Calculated properties

1. otherwise H-covered GaN(0001), strained by −3.0% in its plane, reaction NH2* + H* → NH3(g) (recombinative desorption) at two neighbouring top atoms (Ga-NH2 and Ga-H), H on three top atoms in four, 0.99 nm² cell: r2SCAN+rVV10 (remark: the surface rearranged as it relaxed) d(N–H) at the TS (bond formed) 1.40 angstrom, TS bond length of the Ga–H bond that is cleaved 1.83 angstrom, TS bond length of the Ga–N bond that is cleaved 1.94 angstrom, lower bound on the imaginary frequency of the transition state 1218 cm^-1